MnCo2Sn (Fm-3m), +3.38% shear strain between [110] and [001] by GGA-PBEsol -> density of states within about 0.2 eV of the Fermi energy 0.331 states/eV per atom, average Fermi velocity 5.284 10⁵ m/s, DOS spin polarization near E$_F$ 82.19 %, maximum spin magnetic moment on a single atom 3.132 μ_B, elastic strain energy 5.586 meV/atom, shearing stress 4.128 GPa; vs experimental value: unstrained MnCo2Sn (L2_1, Fm-3m): ordered moment = 3.6 μB (for Mn)
SrLa$_2$Zn$_3$ (P4/mmm) by N12 -> density of states within about 0.2 eV of the Fermi energy 0.883 states/eV per atom
Ti$_3$Pd$_5$ (P4/mmm), +1.6% biaxial strain in the (110) plane by r²SCAN -> density of states within about 0.2 eV of the Fermi energy 0.656 states/eV per atom, elastic strain energy 7.215 meV/atom, ⟨σ$_∥$⟩ (tension positive) 4.517 GPa
SrZn$_2$GaSi (I4mm) by HSE -> density of states within about 0.2 eV of the Fermi energy 0.199 states/eV per atom
TaVWSi$_6$ (Fmm2) by GGA-PBEsol -> density of states within about 0.2 eV of the Fermi energy 0.304 states/eV per atom, VRH shear modulus G 163.0 GPa, Hill Young's modulus E$_H$ 385.4 GPa, VRH Poisson's ratio 0.182, polycrystalline longitudinal elastic wave velocity v$_l$ 7.238 km/s, polycrystalline transverse sound velocity 4.513 km/s
AgAlTe$_2$ (R-3m) by DFT-LDA -> density of states within about 0.2 eV of the Fermi energy 0.374 states/eV per atom, average Fermi velocity 5.862 10⁵ m/s, directionally averaged bare plasma frequency 3.780 eV, intraband plasma frequency ω$_p$ (E ∥ ab) 3.667 eV, bare c-axis plasma frequency ω$_p$,c 3.995 eV, direction-averaged resistivity scaling figure of merit (ρ$_{0λ}$) 21.66 10⁻¹⁶ Ω m²
Cd$_2$GeSiBi$_4$ (I-4), at 3 GPa by DFT-LDA -> density of states within about 0.2 eV of the Fermi energy 0.049 states/eV per atom
2H-TaS$_2$, +3% biaxial strain in the (0001) plane by rVV10 -> density of states within about 0.2 eV of the Fermi energy 0.944 states/eV per atom, elastic strain energy 26.21 meV/atom, ⟨σ$_∥$⟩ (tension positive) 6.691 GPa
Heusler MnRh$_2$Sn (Fm-3m) by optB86b-vdW -> density of states within about 0.2 eV of the Fermi energy 0.532 states/eV per atom, average Fermi velocity 4.027 10⁵ m/s, DOS spin polarization near E$_F$ 1.00 %, maximum spin magnetic moment on a single atom 3.733 μ_B
BaPdP (P6$_3$/mmc), on the lattice of BaCuP by GGA-PBEsol -> density of states within about 0.2 eV of the Fermi energy 0.642 states/eV per atom, directionally averaged bare plasma frequency 4.602 eV, intraband plasma frequency ω$_p$ (E ∥ ab) 5.518 eV, bare c-axis plasma frequency ω$_p$,c 1.626 eV, direction-averaged resistivity scaling figure of merit (ρ$_{0λ}$) 14.75 10⁻¹⁶ Ω m², (ρλ)_ab 10.70 10⁻¹⁶ Ω m²
TaPdCu (P-6m2) by GGA-PBEsol -> density of states within about 0.2 eV of the Fermi energy 0.678 states/eV per atom, average Fermi velocity 4.777 10⁵ m/s, VRH shear modulus G 73.75 GPa, Hill Young's modulus E$_H$ 198.5 GPa, elastic constant C$_{11}$ 345.9 GPa, elastic constant C$_{12}$ 196.3 GPa
GeSeTe (C2/m) by optB88-vdW -> density of states within about 0.2 eV of the Fermi energy 0.373 states/eV per atom
Ag2CuSiTe4 (I-42m), +3% uniaxial strain along [001] by GGA-PBEsol -> density of states within about 0.2 eV of the Fermi energy 0.427 states/eV per atom, elastic strain energy 2.462 meV/atom, uniaxial stress (tension positive) 1.042 GPa
ScTaP$_2$ (P4/mmm), on the lattice of ScZrP2 by DFT-LDA -> density of states within about 0.2 eV of the Fermi energy 0.576 states/eV per atom, average Fermi velocity 6.050 10⁵ m/s
HfPd (Pmma) by r²SCAN+SOC -> density of states within about 0.2 eV of the Fermi energy 0.733 states/eV per atom, average Fermi velocity 4.112 10⁵ m/s
Hf$_3$Sn (Pm-3m), on the lattice of Ti3Sn by HISS -> density of states within about 0.2 eV of the Fermi energy 0.577 states/eV per atom, average Fermi velocity 3.936 10⁵ m/s
Pd3Zn (Pmmm) by r²SCAN+SOC (remark: doubtful: the average over energy may be far from the value at the Fermi level itself, and can even change the other way) -> density of states within about 0.2 eV of the Fermi energy 0.860 states/eV per atom
YGaO$_2$Te (P4mm) by DFT-LDA -> density of states within about 0.2 eV of the Fermi energy 0.137 states/eV per atom
MnFe$_2$ZnN (P4/mmm), -1% biaxial strain in the (110) plane by rMS-RPBEl -> density of states within about 0.2 eV of the Fermi energy 0.554 states/eV per atom, DOS spin polarization near E$_F$ -42.61 %, maximum spin magnetic moment on a single atom 3.290 μ_B
A15 V$_3$Ir, +3.6% biaxial strain in the (111) plane, other dimensions held by mTASK -> density of states within about 0.2 eV of the Fermi energy 0.442 states/eV per atom
L12 Pt3In (Pm-3m) by r²SCAN -> density of states within about 0.2 eV of the Fermi energy 0.716 states/eV per atom, average Fermi velocity 4.212 10⁵ m/s, directionally averaged bare plasma frequency 5.013 eV, direction-averaged resistivity scaling figure of merit (ρ$_{0λ}$) 9.661 10⁻¹⁶ Ω m²
LaZrCo$_2$Pb$_2$ (P-3m1) by DFT-LDA -> density of states within about 0.2 eV of the Fermi energy 0.622 states/eV per atom
NbMo$_3$ (Immm), at 8 GPa by HSE -> density of states within about 0.2 eV of the Fermi energy 0.382 states/eV per atom, average Fermi velocity 8.852 10⁵ m/s
NbAg (P4/nmm) by HSE -> density of states within about 0.2 eV of the Fermi energy 0.616 states/eV per atom
NbCo$_4$Al (F-43m), +1.5% uniaxial strain along [001] by SG4 -> density of states within about 0.2 eV of the Fermi energy 1.233 states/eV per atom, elastic strain energy 1.719 meV/atom, uniaxial stress (tension positive) 3.193 GPa
AgCu$_2$SbTe$_4$ (I-42m), -0.75% biaxial strain in the (110) plane by PBEsol+D3 -> density of states within about 0.2 eV of the Fermi energy 0.270 states/eV per atom
Pt$_2$Pd$_2$Zn (Immm) by optB86b-vdW -> density of states within about 0.2 eV of the Fermi energy 1.053 states/eV per atom
LuCoSi (P4/nmm) by r²SCAN -> density of states within about 0.2 eV of the Fermi energy 0.584 states/eV per atom, VRH shear modulus G 74.86 GPa, Hill Young's modulus E$_H$ 184.0 GPa, elastic constant C$_{11}$ 222.2 GPa, elastic constant C$_{12}$ 68.69 GPa, elastic constant C$_{13}$ 80.40 GPa
MgMnCo$_2$ (P4/mmm), -1.5% biaxial strain in the (001) plane by HSE03 (remark: doubtful: it relaxed to a cell whose proportions differ from the given one's by over 8%) -> density of states within about 0.2 eV of the Fermi energy 0.463 states/eV per atom, DOS spin polarization near E$_F$ -35.32 %, maximum spin magnetic moment on a single atom 4.084 μ_B, elastic strain energy 2.325 meV/atom, ⟨σ$_∥$⟩ (tension positive) -1.659 GPa
HfInTe2 (R-3m) by HSE -> density of states within about 0.2 eV of the Fermi energy 0.446 states/eV per atom, average Fermi velocity 5.897 10⁵ m/s
SrCdSi (P6$_3$/mmc), on the lattice of SrZnSi by DFT-LDA -> density of states within about 0.2 eV of the Fermi energy 0.346 states/eV per atom
HfNbV$_2$N$_4$ (P3m1) by vdW-DF3-opt1 (remark: doubtful: the average over energy may be far from the value at the Fermi level itself, and can even change the other way) -> density of states within about 0.2 eV of the Fermi energy 0.306 states/eV per atom